Simulation summary

RhAl (Pm-3m), in shear on (110) along [001], other stresses relaxed
functional: RPBE
shear stress based on instantaneous area at a shear strain γ of 1.4%: 1.46 GPa
shear stress based on instantaneous area at a shear strain γ of 3.5%: 3.60 GPa
shear stress based on instantaneous area at a shear strain γ of 7%: 6.86 GPa
shear stress based on instantaneous area at a shear strain γ of 10.5%: 9.63 GPa
shear stress based on instantaneous area at a shear strain γ of 14%: 11.8 GPa
shear stress based on instantaneous area at a shear strain γ of 17.5%: 13.2 GPa

monoclinic P21/c HfO$_{2}$ doped with 6.25% Ti on the cation sites, coherent with the (111) plane of the polar phase at -2% biaxial strain, in its own most stable orientation, one SQS supercell (Hf$_{30}$Ti$_{2}$O$_{64}$)
functional: HSE06 on r2SCAN+rVV10 geometries
remark: not checked against measurements; the monoclinic phase is strongly distorted
energy difference from the polar Pca2_1 film, E − E$_{film}$(Pca2_1): -40.7 meV per formula unit

amorphous indium-zinc oxide (1:1 In:Zn), O atom (bonded to 1 In and 3 Zn; 3.93 Å from the defect) at interstitial H (charge -1; as H on metal; nearest metals Zn at 1.7 Å, Zn at 1.8 Å, Zn at 2.8 Å, Zn at 3.1 Å and In at 3.5 Å)
functional: LAK on r2SCAN geometries
remark: such values missed their lab check; a learned potential made the glass; usually not the lowest form at this charge
¹⁷O QCC (C_Q): -1.90 MHz

Cl-substituted a-HfO$_{2}$ that started with 6.7 OH per nm², with 0.8 Cl per nm² replacing OH, recoil ejection of HfCl from the surface, HfCl recoiling as a unit along the outward normal, bound to the surface by 6 Hf–O bonds, its Hf initially 2.19 Å below the uppermost atom, 1.19 nm² supercell at 0 K
functional: r2SCAN
remark: not checked against measurements; a learned potential made the glass
unrelaxed removal energy of neutral HfCl (all atoms fixed): 20.82 eV